Li2BiO2(OH) [#6] was studied in r2SCAN+D4, where its heat of formation equals -1.63 eV/atom.

HfCo2Si2 [#139] was studied in DFT (r2SCAN), where its heat of formation equals -0.69 eV/atom.

Nb2O3BrCl3 [#33] was studied in DFT (r2SCAN), where its heat of formation equals -2.11 eV/atom.

Within r2SCAN+rVV10, In4V2O7 [#164] is found to have a heat of formation of -1.83 eV/atom.

SrTlSb [#62] was studied in r2SCAN+rVV10, where its heat of formation equals -0.75 eV/atom.

Pt3CdIn5 [#156] was studied in DFT (r2SCAN), where its heat of formation equals -0.56 eV/atom.

beta-hafnium nitride chloride was studied in HSE06+D3, where its heat of formation equals -2.07 eV/atom.

ScBe2P2 [#164] was studied in DFT-PBE, where its heat of formation equals -0.75 eV/atom.

Cu3TiTe4 [#215] was studied in r2SCAN+rVV10, where its heat of formation equals -0.37 eV/atom.

Nb2O4IBr [#6] was studied in r2SCAN+rVV10, where its heat of formation equals -2.30 eV/atom.

Within rev-vdW-DF2, SnICl [#29] is found to have a heat of formation of -0.84 eV/atom.

lanthanum disilicate [#12] was studied in DFT (r2SCAN), where its heat of formation equals -3.43 eV/atom.

K2RuSnH6 [#225] was studied in hybrid DFT (HSE06), where its heat of formation equals -0.06 eV/atom.

Within DFT-PBEsol, CaPd2Sn [#225] is found to have a heat of formation of -0.71 eV/atom.

Ag3SCl [#160] was studied in r2SCAN+rVV10, where its heat of formation equals -0.17 eV/atom.

K2NbO3(OH) [#9] was studied in DFT (r2SCAN), where its heat of formation equals -2.30 eV/atom.

Within DFT (r2SCAN), ZnSi5P4 [#87] is found to have a heat of formation of 0.17 eV/atom.

Within DFT-PBE, Tl2BaTe2O8 [R-3m] is found to have a heat of formation of -1.22 eV/atom.

KGaGe2O6 [#20] was studied in DFT (r2SCAN), where its heat of formation equals -1.94 eV/atom.

Within DFT (r2SCAN), Ca2Pd3Si [#166] is found to have a heat of formation of -0.82 eV/atom.

Within DFT (r2SCAN), NaY(CN2)2 [#166] is found to have a heat of formation of -0.79 eV/atom.

CsPd5BiS2 [#123] was studied in DFT (r2SCAN), where its heat of formation equals -0.52 eV/atom.

LiZnBO3 [P-1] was studied in r2SCAN+rVV10, where its heat of formation equals -2.28 eV/atom.

Within DFT (r2SCAN), hafnium silicon selenide [#129] is found to have a heat of formation of -1.10 eV/atom.

CaSc3N4 [Pm-3m] was studied in DFT (r2SCAN), where its heat of formation equals -1.64 eV/atom.

Within DFT (r2SCAN), Ti2SiC [#194] is found to have a heat of formation of -0.86 eV/atom.

Cs2TeSeS [#9] was studied in r2SCAN+rVV10, where its heat of formation equals -1.04 eV/atom.

Within optB86b-vdW, (HF)2(NOF3) [#6] is found to have a heat of formation of -1.05 eV/atom.

Within DFT (r2SCAN), Li5Ru2Al4 [R-3m] is found to have a heat of formation of -0.34 eV/atom.

LiMnAs [#166] was studied in DFT (r2SCAN), where its heat of formation equals -0.69 eV/atom.

CoAl3O6 [#146] was studied in DFT (r2SCAN), where its heat of formation equals -2.79 eV/atom.

Within DFT (r2SCAN), Rb2CaHf3O8 [R-3m] is found to have a heat of formation of -3.23 eV/atom.